{"formula": "Sr3Cu2Cd2As4", "sg": "P-3m1", "xc": "HSE06", "calculated band gap [eV]": 0.82}
{"formula": "K2TiO2Se", "sg": "C2/c", "xc": "r2SCAN", "V_zz(K) [×10²¹ V/m²]": 1.10, "electric field gradient asymmetry η at the potassium nucleus": 0.81, "K quadrupolar coupling magnitude [MHz]": 1.61, "max. NQR freq. (K) [MHz]": 0.887, "V_zz(Ti) [×10²¹ V/m²]": 6.05, "electric field gradient asymmetry η at the titanium nucleus": 0.71}
{"formula": "La2FeCo", "sg": "R3m, No. 160", "xc": "r2SCAN+rVV10", "volume per atom [Å3/atom]": 25.9}
{"formula": "YMg2Cu2", "sg": "P21/m, No. 11", "xc": "r2SCAN", "average Bader volume of Y [Å³]": 17.7, "average Bader volume of Mg [Å³]": 8.5, "average Bader volume of Cu [Å³]": 31.9}
{"formula": "Rb8O3Cl2", "sg": "C2/m, No. 12", "xc": "HSE06", "calculated smallest direct gap [eV]": 1.96, "calculated band gap in the presence of spin-orbit coupling [eV]": 1.92}
{"formula": "LaIr2SnGe", "sg": "P4/nmm, No. 129", "xc": "r2SCAN", "Ge 4p electron count per atom (filled states)": 2.7, "E_F-referenced center of mass of the occupied Ge 4p partial DOS [eV]": -3.55}
{"formula": "Mg5Ag", "sg": "R32, No. 155", "xc": "r2SCAN", "average Mg Bader charge [e]": 1.17, "average Ag Bader charge [e]": -3.04}
{"formula": "Sr7Sb3N2", "sg": "I4/mmm, No. 139", "xc": "r2SCAN+rVV10", "remark": "metallic, and in good metals electrons carry most of the heat", "K/μ": 1.62, "longitudinal speed of sound [km/s]": 4.23, "v_t [km/s]": 2.46, "v_m [km/s]": 2.73, "θ_D [K]": 263, "theoretical minimum κ_L [W/(m K)]": 0.53}
{"formula": "FrBeF3", "sg": "Pnma", "xc": "r2SCAN", "F 2p electron count per atom (filled states)": 5.7, "centre of gravity of the occupied F 2p states with respect to the top of the valence band [eV]": -1.46}
{"formula": "YPd5Sb", "sg": "P4/mmm", "xc": "r2SCAN", "volume per atom [Å3/atom]": 18.1}
{"formula": "Zr3NbPd12", "sg": "P4/mmm, No. 123", "xc": "r2SCAN", "ħω_p [eV]": 2.45, "√⟨v_F²⟩ [×10⁵ m/s]": 3.00, "ρ_0 × λ [×10⁻¹⁶ Ω m²]": 31.5, "lowest Drude plasma frequency [eV]": 1.91, "largest principal plasma frequency [eV]": 2.68, "figure of merit ρλ along the optimal transport axis [×10⁻¹⁶ Ω m²]": 24.8}
{"formula": "theta-copper dialuminide", "sg": "I4/mcm, No. 140", "xc": "r2SCAN", "average Bader volume of Cu [Å³]": 20.5, "average Bader volume of Al [Å³]": 11.3}
{"formula": "Hf6CrSi2", "sg": "P-62m, No. 189", "xc": "r2SCAN", "single-crystal elastic constant C11 [GPa]": 211, "single-crystal elastic constant C12 [GPa]": 69.0, "single-crystal elastic constant C13 [GPa]": 98.8, "single-crystal elastic constant C33 [GPa]": 152, "single-crystal elastic constant C44 [GPa]": 96.7}
{"formula": "KNpVO6", "sg": "C2", "xc": "r2SCAN", "electron DOS effective mass [m0]": 5.3, "effective density of states for electrons at T = 300 K [cm⁻³]": 3.1e+20, "ΔE to next CB (same spin) [eV]": 0.23, "separation between the spin-up and spin-down conduction band minima [eV]": 0.42, "valence band DOS mass [m0]": 24, "effective valence band density of states (300 K) [cm⁻³]": 2.9e+21}
{"formula": "Na3Cr3VO8", "sg": "C2, No. 5", "xc": "r2SCAN+U", "formation energy from the elements [eV/atom]": -2.31}
{"formula": "Ni5O6", "sg": "C2/m, No. 12", "xc": "HSE06", "calculated smallest direct gap [eV]": 1.94}
{"formula": "C20H20O6", "sg": "P-1, No. 2", "xc": "r2SCAN+rVV10", "shortest H–O distance [Å]": 1.02, "shortest C–H distance [Å]": 1.08, "shortest C–O distance [Å]": 1.23, "first-neighbor distance r(C–C) [Å]": 1.38}
{"formula": "Na3Ba3Bi2As", "sg": "P-62m, No. 189", "xc": "r2SCAN+rVV10", "volume per atom [Å3/atom]": 34.5}
{"formula": "K2Sb2(SO4)F6", "sg": "P21/c, No. 14", "xc": "r2SCAN", "electron DOS effective mass [m0]": 5.1, "effective density of states for electrons at T = 300 K [cm⁻³]": 2.9e+20, "CB1–CB2 separation [eV]": 0.00, "valence-band hole effective mass [m0]": 4.5, "valence band DOS mass [m0]": 6.4, "effective valence band density of states (300 K) [cm⁻³]": 4e+20}
{"formula": "ZrRh4Zn2Al", "sg": "P4/mmm, No. 123", "xc": "r2SCAN", "average Zr Bader charge [e]": 1.72, "average Rh Bader charge [e]": -1.09, "average Zn Bader charge [e]": 0.34, "average Al Bader charge [e]": 1.95}
{"formula": "Fr2NaMoCl6", "sg": "Fm-3m, No. 225", "xc": "r2SCAN+U+rVV10", "molecular-field ordering temperature [K]": 3.5, "Curie-Weiss temperature θ_CW [K]": -11, "magnon bandwidth [meV]": 1.2, "spin-wave velocity v_sw (maximum) [km/s]": 0.97}
{"formula": "Li2PuF6", "sg": "P-31m, No. 162", "xc": "r2SCAN", "μ_0M [T]": 0.44}
{"formula": "V4CuAlC2", "sg": "P-6m2, No. 187", "xc": "r2SCAN", "average Bader volume of V [Å³]": 9.8, "average Bader volume of Cu [Å³]": 16.2, "average Bader volume of Al [Å³]": 16.7, "average Bader volume of C [Å³]": 10.3}
{"formula": "Zr4Ru", "sg": "I4/m", "xc": "r2SCAN", "single-crystal elastic constant C11 [GPa]": 172, "single-crystal elastic constant C12 [GPa]": 87.0, "single-crystal elastic constant C13 [GPa]": 74.7, "single-crystal elastic constant C33 [GPa]": 206, "single-crystal elastic constant C44 [GPa]": 48.1, "single-crystal elastic constant C66 [GPa]": 50.0}